Formula; Symmetry; System; Method; Remark; Result
amorphous indium gallium zinc oxide with an atomic ratio of In:Ga:Zn = 2:1:3; -; "O atom (neighbours Ga at 1.92 Å (which has 5 O), Zn at 1.98 Å (5 O), Zn at 1.98 Å (4 O), Ga at 2.14 Å (4 O); 2.7 Å from the defect) at an O vacancy (charge 0; the missing O was bonded to 1 In, 1 Ga and 2 Zn; nearest metals Ga at 1.7 Å, In at 1.9 Å, Zn at 2.0 Å, Zn at 2.6 Å and Ga at 2.8 Å)"; LAK with a full core hole on r²SCAN geometries; "such values missed their lab check; a learned potential made the glass; it may ionize in a larger cell"; "chemical shift of the O K absorption edge onset vs. the same atom with the defect absent -0.01 eV; ΔE_centroid (O K-edge XAS, relative to the same atom without the defect) 0.13 eV"
Nb; Im-3m; interstitial B, most stable site, B next to 6 Nb, B taken from α-rhombohedral B; DFT (r2SCAN); this method missed its lab check on heats of solution; solution energy without ZPE correction -0.07 eV
cubic Y2O3; Ia-3; Mn on Y's site, charge +1, spin 3/2, on the Y site with 6 O at a mean 2.28 Å, about S6 symmetry, nucleus: Mn with 6 O at 1.99 to 2.00 Å, part of the defect and with the most spin; hybrid DFT (HSE06); "transition-metal guests' couplings missed their lab check; the orbital term is left out, and may be large"; "⁵⁵Mn isotropic hyperfine coupling constant -123 MHz; dipolar part T of the ⁵⁵Mn hyperfine interaction (A∥ = a_iso + 2T) 6.92 MHz"
shorted capacitor of polar (Pca21) Hf0.5Zr0.5O2 (001) on Ti-ended TiN(111) and under Pd(111); -; 8 cation planes thick, ordered alloy, rock-salt TiN and fcc Pd strained to fit the film, abrupt single-domain model, polarization counted from cubic fluorite, at the bottom electrode; LDA on r²SCAN+rVV10 geometries; "the same calculation in r2SCAN+rVV10 missed its lab check; the top electrode is strained by up to 5.4%; includes any change in the interface's bonding"; ΔΦ_B for electrons (P away from electrode − P toward electrode) 0.69 eV
alpha-aluminium oxide; -; complex of the H interstitial and F on the O site, μ_tot(q = -1) = 1 μB, μ_tot(q = -2) = 0 μB, q = -1 in a metastable atomic configuration; HISS; "one charge is never the lowest (negative U); it has rearranged away from the named sites; such values missed their lab check"; "E(q = -1, R_eq of q = -2) − E(q = -1, R_eq of q = -1) 2.31 eV; S_HR in charge state -1, from the geometry of charge state -2 57; effective phonon frequency ħΩ for charge state -1 in the -1/-2 configuration coordinate diagram 36 meV; E(q = -2, R_eq of q = -1) − E(q = -2, R_eq of q = -2) 2.27 eV; S_HR in charge state -2, from the geometry of charge state -1 47; effective phonon frequency ħΩ for charge state -2 in the -1/-2 configuration coordinate diagram 43 meV"
dissociation of adsorbed SiH3Cl into adsorbed SiH3 and adsorbed Cl on Ni-terminated δ-Ni2Si(100), axes ordered b < a < c, at a CO precoverage of 5.7 nm⁻²; -; slab area 1.05 × 10⁻¹⁴ cm² per cell; harmonic transition-state theory on optB88-vdW//rev-vdW-DF2; "the same calculation in rev-vdW-DF2 missed its lab check on clean surfaces' barriers; the layer rearranges into a higher form than its reference, and a lower one may exist; it may split as it lands; the barrier may be too high, as the path starts above the reactants' lowest state; no saddle was found on the path"; "200 °C forward rate constant, log10(k/s⁻¹) 3.7; 300 °C forward rate constant, log10(k/s⁻¹) 5.5; 400 °C forward rate constant, log10(k/s⁻¹) 6.7"
decomposition of SiH2I2* to SiH2I* + I* over silicon-terminated CoSi2(111) with preadsorbed chlorine (9.0 atoms/nm²); -; slab area 1.12 × 10⁻¹⁴ cm² per cell; optB88-vdW//rev-vdW-DF2; "the same calculation in rev-vdW-DF2 missed its lab check on clean surfaces' barriers; the surface itself rearranges; may include a further rebuilding of the surface; only an estimate, as no saddle converged"; "activation energy (E_a) relative to the adsorbed reactant state 2.70 eV; apparent activation energy relative to the gas-phase reactant 2.17 eV; TS energy shift, covered minus clean surface, gas-referenced 2.34 eV"
solid Ti2(C5Me5)2F6; -; P21/c molecular crystal with 6 formula units in the primitive unit cell; rev-vdW-DF2; -; "density 1.490 g cm⁻³; unit-cell length along the unique axis 25.963 angstrom"
amorphous In-Ga-O with In:Ga = 2:1; -; Ga atom (bonded to 4 O at 1.81 to 1.88 Å), quenched, defect-free, sample ID 7; r²SCAN with semicore states; "such values missed their lab check; a learned potential made the glass"; ⁷¹Ga quadrupolar coupling constant C_Q 14.7 MHz
amorphous indium gallium zinc oxide with an atomic ratio of In:Ga:Zn = 3:2:1; -; In atom (bonded to 6 O at 2.02 to 2.60 Å), quenched, defect-free, sample ID 8; LAK on r²SCAN geometries; "such values missed their lab check, which had only other elements; a learned potential made the glass"; quadrupole coupling constant C_Q of ¹¹⁵In 311 MHz
amorphous In-Ga-Zn oxide (In:Ga:Zn = 2:1:1); -; "O atom (of a hydroxyl; neighbours In at 2.20 Å (which has 5 O), Zn at 2.27 Å (4 O), In at 2.49 Å (6 O); H at 0.977 Å; 0.98 Å from the defect) at interstitial H (charge +1; as a hydroxyl; nearest metals Zn at 2.6 Å, In at 2.6 Å, In at 2.6 Å, Zn at 3.0 Å and Ga at 3.0 Å), 1 eV broadening, energy scale calibrated to ZnO's measured peak"; r²SCAN with half a core hole; "not checked against measurements; a learned potential made the glass"; O K-edge XAS cross section at the maximum of the sole peak 1.35 Mb
cubic tantalum mononitride; Fm-3m; free-standing 2.92 nm thick (111) film, 23 atomic layers, Ta-terminated on both sides, T = 300 K, transport along [10-1]; PBEsol + non-self-consistent spin-orbit coupling on rescaled r²SCAN geometries; not checked against measurements; "ballistic conductance per unit width at E − E_F = -0.2 eV 32.7 G₀/nm; ballistic conductance per unit width at E − E_F = -0.1 eV 32.7 G₀/nm; ballistic conductance per unit width at E − E_F = +0.1 eV 33.4 G₀/nm; ballistic conductance per unit width at E − E_F = +0.2 eV 35.5 G₀/nm"
gas-phase reaction MoO2(acac)2 + CH3OH ⟶ MoO(CH3O)(acac)2(OH), an addition; -; acac: acetylacetonate; ωB97X-V; -; Hirshfeld charge of the molybdenum atom in the product 0.98 e
hexagonal aluminum nitride; P6_3mc; interstitial Na at the threading screw (c-type) dislocation, pure screw, b = [0001] along its own line, minimum-energy core found, single defect in a cell 10.0 Å long along the line; DFT (r2SCAN); "this method missed its lab check in Si; the core shifts or is rebuilt, so it depends on the defects' spacing"; "E_b to the dislocation (E_b > 0 attractive), E_F at midgap, q_core = -1, q_bulk = +1 4.31 eV; defect–dislocation binding energy for q = +1, positive for attraction 3.72 eV; defect–dislocation binding energy for q = -1, positive for attraction 8.97 eV"
free-standing 1T-PtSe2 monolayer with Rh replacing Pt beside a V_Se; -; -; hybrid DFT (HSE06); such values missed their lab check; "(+1/0) level relative to the valence band maximum 0.27 eV; donor ionization energy (+1/0) 1.71 eV; defect level ε(+1/0) with respect to the vacuum level -5.87 eV; acceptor ionization energy (0/−1) 1.19 eV; (0/−1) level's depth below the conduction band minimum 0.79 eV; defect level ε(0/-1) with respect to the vacuum level -4.95 eV"
[Mo(H2O)6]^3+ + H3SiO4^- <=> [Mo(H3SiO4)(H2O)5]^2+ + H2O (aqueous); -; ligand, in any protonation state: silicate; PBE0-D3(BJ)/SMD//B3LYP-D4 with 12 explicit outer waters; "the same calculation in ωB97M-V/SMD missed its lab check; the method's mean absolute error on like measurements is 3.3 log units"; binding constant expressed as log10 K at 25 °C 6.0
the gas-phase protolysis GeH3NH2 + NH3 → GeH2(NH2)2 + H2; -; -; CCSD(T)//ωB97X-D3(BJ); "the same calculation in ωB97M-V missed its lab check on activation energies; its basis overbinds saddles with such heavy atoms, so the barrier is probably too low"; enthalpic barrier at 298 K from infinitely separated reactants along the singlet reaction path 184.9 kJ/mol
interstitial Ag impurity in hydrogenated silicon carbonitride dielectric (amorphous SiCN:H, [H] = 39 at.%); -; midgap Fermi level; DD-PBE0 on r²SCAN geometries; "not checked against measurements; the glass is a bond-switching model; no lower charge was tried"; preferred charge state 1 e
antiferrodistortive strontium titanium oxide; -; Pd on the Ti site, -1 charge state, S = 1/2, symmetry close to C1; r²SCAN on HSE06 geometries; some of the distortion may be the host's own; "total spin population on the O atoms 0.29 electrons; total spin population on the Pd atoms 0.61 electrons; total spin population on the Sr atoms -0.01 electrons; total spin population on the Ti atoms 0.10 electrons"
fluorine-assisted abstraction N2H4* + F* → NH2NH* + HF* on Ir(111) precovered with 7.8 F per nm²; -; slab area 1.03 × 10⁻¹⁴ cm² per cell; optB88-vdW//rev-vdW-DF2; "the same calculation in rev-vdW-DF2 missed its lab check on clean surfaces' barriers; a lower minimum lies just before the saddle"; energy barrier measured from the isolated adsorbed reactants 0.65 eV
AlSb; F-43m; Cd on Al's site at the Sb core of the 30° Shockley partial, Burgers vector 1/6⟨112⟩, line along ⟨110⟩, glide plane (111), core structure: glide set, with its core atoms paired along the line, one defect per 17.5 Å of line; DFT (r2SCAN); -; "d_min(Cd–X) in bulk, X = any neighboring atom, charge state -1 2.77 angstrom; q_Löwdin(Cd), bulk, defect charge -1 1.20 e"
reaction Cu(Me-amd)* + H* → Cu* + HMe-amd* on Al-terminated θ-CuAl2(001) precovered with 16.4 H per nm²; -; 1.46 nm² cell, HMe-amd: N,N'-dimethylacetamidine, Me-amd: N,N'-dimethylacetamidinate; optB88-vdW//rev-vdW-DF2; "the same calculation in rev-vdW-DF2 missed its lab check on clean surfaces' barriers; the surface itself rearranges; the layer rearranges into a higher form than its reference, and a lower one may exist; an adsorbed state may be short-lived; it may split as it lands; the barrier may be too high, as the path starts above the reactants' lowest state; the search may have missed a lower arrangement of the layer; may include a further rebuilding of the surface; a lower path, on which other bonds change too, may exist; the barrier may be too low, as DFT didn't follow the whole path; DFT didn't follow the whole path"; energy barrier measured from the isolated adsorbed reactants 2.64 eV
amorphous indium gallium zinc oxide with an atomic ratio of In:Ga:Zn = 3:1:1; -; "O atom (of a hydroxyl; neighbours In at 2.21 Å (which has 6 O), In at 2.23 Å (6 O), In at 2.29 Å (6 O); H at 0.972 Å; 0.97 Å from the defect) at interstitial H (charge +1; as a hydroxyl; nearest metals In at 2.6 Å, In at 2.6 Å, In at 2.6 Å, Ga at 2.7 Å and In at 2.8 Å), spectral broadening 1 eV, measured ZnO peak used as the energy calibration standard"; r²SCAN with a full core hole; "not checked against measurements; a learned potential made the glass; includes a lasting rearrangement of the glass"; "O K-edge XAS peak cross-section (1st of 2 peaks) 1.62 Mb; absolute height of the 2nd of 2 peaks in the oxygen K-edge absorption spectrum 0.88 Mb"
the reaction SiBrCl* → SiCl* + Br* on Sc/Si-terminated ScSi(010) (axes c < a < b); -; -; rev-vdW-DF2; "not checked against measurements; a bond is so stretched that an adsorbate may be little more than its pieces"; reaction energy with each species adsorbed separately -1.17 eV
Zn_Al near the a-Al2O3/a-InGa3Zn2O8 interface; -; at a depth of 0.2 Å in amorphous Al2O3 from interface 2, 4-fold coordinated by O; DFT (r2SCAN); "one site in one model; the glass itself may hold the carrier; involves a charge at which the stack's own anions bond to each other; the same calculation in HSE06 missed its lab check"; Fermi level above the amorphous InGa3Zn2O8 VBM at which charge states +1 and -1 have equal formation energy 0.49 eV
TaC; Fm-3m; Ga on C's site, rich limits set by the pure elements or spontaneous vacancies, ignoring other compounds; DFT (r2SCAN); not checked against measurements; "heat of solution of bulk gallium at the Ta-rich limit 4.02 eV; heat of solution of bulk gallium at the C-rich limit 4.65 eV"
third transition state in the aqueous cleavage of the Ti-O bond of Ti(OH)3-OSi(OH)3 (a cluster model of a silicate of Ti) by H3PO4; -; "3 further explicit waters, etchant at 1 mol/L, a path on which the metal first binds the new group; at this point: H transfer"; B3LYP-D4/C-PCM; -; "length of the Ti–O bond to the leaving group 2.019 angstrom; imaginary frequency (absolute value) 665 1/cm"
adsorbed AlI3 → adsorbed AlI2 + adsorbed I on Al/Sc-terminated Al3Sc(111) bearing 2.5 acac ligands per nm²; -; 2.03 nm² cell, acac: acetylacetonate; optB88-vdW//rev-vdW-DF2; "the same calculation in rev-vdW-DF2 missed its lab check on clean surfaces' barriers; the layer rearranges into a higher form than its reference, and a lower one may exist; any barrier to entering the layer is left out"; apparent activation energy relative to the gas-phase reactant -1.62 eV
uncovered (111) face of copper; -; "Cd atom (in CH3Cd; bonded to C, and to 3 Cu of the surface) of reacted CdMe2 (split into CH3Cd (on Cu) and CH3 (on Cu)), surface coverage 1.14 nm⁻²"; r²SCAN ΔSCF on r²SCAN+rVV10 geometries; "its lab check passed, but had no case like this; its calibration, in a metal, may not carry over; other products may be lower"; Cd 3d5/2 binding energy (referenced to the Fermi level, calibrated to one measured line) 404.64 eV
zincblende boron nitride; -; Fe on the B site, μ_tot(q = +1) = 4 μB, μ_tot(q = 0) = 5 μB, q = +1 in a metastable atomic configuration; HISS + one-dimensional multiphonon theory with HSE06 coupling; "a lower electronic state was found; from an extrapolated curve; such values missed their lab check badly, and real capture can be far faster"; direct multiphonon-emission cross section for valence-band hole capture at 300 K, q = 0 1.1e-14 cm²
hydrogenated a-SiC containing 42 atom % H (Si40C44H60 supercell); -; reaction Si-C + HBr → Si-Br + H-C of one molecule with one Si-C bond, at one 1.89 Å Si–C bond chosen for a low-energy product, with the attacked Si bonded to 4 C and the leaving C bonded to 1 H and 3 Si at 84°, 113° and 116° to the bond; transition-state theory on r²SCAN+rVV10; "not checked against measurements; the glass is a bond-switching model; no tunnelling or back reaction"; "log₁₀ A (pre-exponential factor A in s⁻¹, with zero-point correction, 25 °C) 14.0; intrinsic rate constant at 400 °C with the molecule in place at the bond (log10 of the value in s⁻¹) 3.3; log10(r/s⁻¹) for the per-bond rate r at 400 °C and an equilibrium gas pressure of 1 bar -6.4; log₁₀ A (pre-exponential factor A in s⁻¹, with zero-point correction, 400 °C) 13.2; intrinsic rate constant at 900 °C with the molecule in place at the bond (log10 of the value in s⁻¹) 7.3; log10(r/s⁻¹) for the per-bond rate r at 900 °C and an equilibrium gas pressure of 1 bar -1.2"
a-Ga2O3; -; Ga atom (bonded to 4 O at 1.82 to 1.86 Å), quenched, defect-free, sample ID 7; r²SCAN with semicore states; "such values missed their lab check; a learned potential made the glass; the sign means little, as η is near 1"; ⁷¹Ga quadrupolar coupling constant C_Q 12.0 MHz